Calculated properties

cubic RbKNaCuF6 in F-43m was studied in r2SCAN+SOC (remark: doubtful: it includes the strain energy of another functional's geometry), where its energy of mixing from K2NaCuF6 and Rb2NaCuF6 in the Fm-3m structure equals 2.023 meV/atom.